## 4H-SiC in P63mc, under +3% shear between [0001] and [1-100]
DFT (r2SCAN) results
elastic strain energy: 4.987 meV atom⁻¹
shear stress: 5.150 GPa

## Bi4SOSe2Cl4 in Cm, uniaxially strained by +3% along [001]
PET-OMat-S+D3(BJ) (machine-learned potential) results
remark: doubtful: it relaxed to a cell whose proportions differ from the given one's by over 8%
elastic strain energy: 1.257 meV atom⁻¹
σ_uniaxial (tensile > 0): 0.429 GPa

## NiO2F2 in P-1, uniaxially strained by +2.4% along [010]
vdW-DF results
elastic strain energy: 1.365 meV atom⁻¹
σ_uniaxial (tensile > 0): 1.593 GPa

## chalcopyrite AgGaS2 in I-42d, uniaxially strained by +1.2% along [110]
MACE-MPA-0 (machine-learned potential) results
elastic strain energy: 0.543 meV atom⁻¹
σ_uniaxial (tensile > 0): 0.651 GPa

## CsK4CuO2Se in P4/mmm, uniaxially strained by +0.75% along [001]
DFT (PBEsol) results
elastic strain energy: 0.263 meV atom⁻¹
σ_uniaxial (tensile > 0): 0.390 GPa

## TlGaSSe in C2/m, +1.5% uniaxial strain along [100]
SCAN+rVV10 results
elastic strain energy: 0.908 meV atom⁻¹
σ_uniaxial (tensile > 0): 0.617 GPa

## Sr2Sb2O7 in Imma, -1.6% biaxial strain in the (001) plane
DFT (PBEsol) results
elastic strain energy: 6.792 meV atom⁻¹
average in-plane normal stress (+ tensile, − compressive): -5.104 GPa

## TeO3 in R-3c, uniaxial strain ∥ [0001]: +3%, transverse dimensions constant
OFR2 results
elastic strain energy: 8.131 meV atom⁻¹
σ_uniaxial (tensile > 0): 7.615 GPa

## VS2 in R-3m, under biaxial strain of +1.6% in the (0001) plane, other dimensions fixed
DFT (LDA) results
remark: doubtful
elastic strain energy: 5.834 meV atom⁻¹
average in-plane normal stress (+ tensile, − compressive): 3.334 GPa

## Zn4SSe2Te in Pmm2, under +2.4% shear between [100] and [010]
MS0 results
elastic strain energy: 1.481 meV atom⁻¹
shear stress: 0.717 GPa

## Rb2TeO2F4 in I4/m, uniaxially strained by -2.4% along [001]
r2SCAN+D3(BJ) results
elastic strain energy: 0.210 meV atom⁻¹
σ_uniaxial (tensile > 0): -0.152 GPa

## InAl3Sb4 in Pmm2, uniaxially strained by +0.8% along [100]
vdW-DF2 results
elastic strain energy: 0.379 meV atom⁻¹
σ_uniaxial (tensile > 0): 0.460 GPa

## HfPtSi in F-43m, uniaxial strain ∥ [001]: +2%, transverse dimensions constant
DFT (r2SCAN) results
elastic strain energy: 5.563 meV atom⁻¹
σ_uniaxial (tensile > 0): 4.742 GPa

## Ag2CuSbTe4 in I-42m, uniaxially strained by +2% along [100]
hybrid DFT (HSE06) results
elastic strain energy: 1.031 meV atom⁻¹
σ_uniaxial (tensile > 0): 0.535 GPa

## Ra2SrCaBr8 in C2/m, +3% uniaxial strain along [010]
r2SCAN+rVV10+SOC results
elastic strain energy: 1.566 meV atom⁻¹
σ_uniaxial (tensile > 0): 0.491 GPa

## In2Ga3P4Sb in R3m, +1.6% biaxial strain in the (0001) plane
DFT (PBEsol) results
elastic strain energy: 5.346 meV atom⁻¹
average in-plane normal stress (+ tensile, − compressive): 2.190 GPa

## CsKIn2Pb2 in P4mm, under +2.25% shear between [100] and [001]
MACE-MPA-0 (machine-learned potential) results
elastic strain energy: 0.388 meV atom⁻¹
shear stress: 0.140 GPa

## In2O3 in Pbcn, +3% biaxial strain in the (001) plane
MACE-MPA-0 (machine-learned potential) results
elastic strain energy: 18.09 meV atom⁻¹
average in-plane normal stress (+ tensile, − compressive): 7.268 GPa

## La2Ag4ZnIn3 in Amm2, under +4.5% shear between [100] and [010]
DFT (PBEsol) results
elastic strain energy: 4.065 meV atom⁻¹
shear stress: 1.279 GPa

## ZrGeO4 in I41/a, +4.5% biaxial strain in the (001) plane
DFT (r2SCAN) results
elastic strain energy: 56.81 meV atom⁻¹
average in-plane normal stress (+ tensile, − compressive): 17.85 GPa

## Lu2C3N6 in R32, biaxially strained by +1.5% in the (10-10) plane
AM05 results
elastic strain energy: 3.349 meV atom⁻¹
average in-plane normal stress (+ tensile, − compressive): 2.501 GPa

## alpha-V2O5 in Pmmn, under +1.5% shear between [010] and [100]
DFT (PBEsol) results
elastic strain energy: 0.377 meV atom⁻¹
shear stress: 0.636 GPa

## Tl2CdZnF6 in P4/mmm, biaxially strained by -1.2% in the (001) plane
optB88-vdW results
elastic strain energy: 2.105 meV atom⁻¹
average in-plane normal stress (+ tensile, − compressive): -1.748 GPa

## NiAu4Ag in P4/mmm, +4.5% shear strain between [100] and [001]
EAM (force field) results
elastic strain energy: 5.128 meV atom⁻¹
shear stress: 2.284 GPa

## Al7As2Sb5 in R3m, +2% uniaxial strain along [11-20], other dimensions held
DFT (PBEsol) results
elastic strain energy: 3.411 meV atom⁻¹
σ_uniaxial (tensile > 0): 1.969 GPa

## BaCu2Al in R-3m, uniaxially strained by +1.5% along [0001]
PET-MAD-S 1.6 (machine-learned potential) results
elastic strain energy: 1.033 meV atom⁻¹
σ_uniaxial (tensile > 0): 1.036 GPa

## α-rhombohedral B, under biaxial strain of +2.4% in the (0001) plane, other dimensions fixed
DFT (LDA) results
elastic strain energy: 14.00 meV atom⁻¹
average in-plane normal stress (+ tensile, − compressive): 12.71 GPa

## Al4P3As in I-42m, uniaxially strained by +2.4% along [001]
DFT (r2SCAN) results
elastic strain energy: 3.512 meV atom⁻¹
σ_uniaxial (tensile > 0): 2.292 GPa

## Al2SiS in I-42d, uniaxially strained by -2% along [100]
PET-MAD-S 1.6 (machine-learned potential) results
elastic strain energy: 1.518 meV atom⁻¹
σ_uniaxial (tensile > 0): -1.071 GPa

## RbHS in Cmcm, biaxially strained by -1% in the (001) plane
r2SCAN+D3(BJ) results
elastic strain energy: 0.368 meV atom⁻¹
average in-plane normal stress (+ tensile, − compressive): -0.238 GPa

## CdGaSbS in R3m, biaxially strained by -2.4% in the (11-20) plane
PET-MAD-S 1.6 (machine-learned potential) results
elastic strain energy: 9.921 meV atom⁻¹
average in-plane normal stress (+ tensile, − compressive): -2.516 GPa

## KNa2TlBrCl3 in Pm, biaxially strained by -1.5% in the (001) plane
DFT (PBEsol) results
elastic strain energy: 1.123 meV atom⁻¹
average in-plane normal stress (+ tensile, − compressive): -0.445 GPa